Compound; Space group; Functional; Calculated band gap [eV]
FeNi₂F₇; P2₁2₁2, #18; r2SCAN+U; 3.01
rubidium ferrite; P2₁2₁2₁, #19; r2SCAN+U; 3.63
InAuZn₂O₄; R3m, #160; HSE06; 1.16
FeMn₃BaF₁₁; R3, #146; HSE06; 3.09
ZrWSe4; P21/m; r2SCAN+rVV10; 0.00
BiFeO3; Cc; HSE06; 2.95
InLiGe₂P₄; I4̄, #82; HSE06; 1.89
Cd2Al4SnGeAs8; P-42m; HSE06; 1.55
BeCd₂Te₃; P6₁, #169; r2SCAN+rVV10; 1.96
LaO₂; C2/m, #12; HSE06; 0.99
calcium magnesium oxide; Fd3̄m, #227; r²SCAN; 4.59
CaSr₂Si₂O₇; P4̄2₁m, #113; r²SCAN; 4.73